According to r2SCAN with spin-orbit coupling, self-consistent, Mo$_2$FeB$_2$ [P4/mbm, No. 127] has a MCA constant K from self-consistent r2SCAN calculations of 0.50 MJ/m³ and a self-consistent r2SCAN magnetic anisotropy energy per magnetic atom of 0.165 meV.
At the the calculation of magnetocrystalline anisotropy (cubic symmetry alone, to second order) level, FeCo$_{10}$B$_3$ [Fm$\bar{3}$m, No. 225] shows a MCA constant K from self-consistent r2SCAN calculations of 0.00 MJ/m³, a self-consistent r2SCAN magnetic anisotropy energy per magnetic atom of 0.000 meV, a magnetocrystalline anisotropy field from self-consistent r2SCAN calculations of 0.0 T, an upper bound on the magnetic energy product calculated self-consistently with r²SCAN of 0 kJ/m³ and a dimensionless magnetic hardness calculated self-consistently with r²SCAN of 0.00.
According to r2SCAN with spin-orbit coupling, self-consistent, Fe$_2$ReAl [Fm$\bar{3}$m, No. 225] has a MCA constant K from self-consistent r2SCAN calculations of -11.63 MJ/m³ and a self-consistent r2SCAN magnetic anisotropy energy per magnetic atom of -1.855 meV.
At the r2SCAN with spin-orbit coupling, self-consistent level, KNi$_2$S$_2$ [I4/mmm, No. 139] shows a MCA constant K from self-consistent r2SCAN calculations of 1.292 MJ/m³ and a self-consistent r2SCAN magnetic anisotropy energy per magnetic atom of 0.363 meV.
At the r2SCAN with spin-orbit coupling, self-consistent level, MnPd$_5$ [P$\bar{6}$2m, No. 189] shows a MCA constant K from self-consistent r2SCAN calculations of 1.29 MJ/m³ and a self-consistent r2SCAN magnetic anisotropy energy per magnetic atom of 0.721 meV.
According to r2SCAN with spin-orbit coupling, self-consistent, Tc2FeB2 [P4/mbm] has a MCA constant K from self-consistent r2SCAN calculations of 1.91 MJ/m³ and a self-consistent r2SCAN magnetic anisotropy energy per magnetic atom of 0.6025 meV.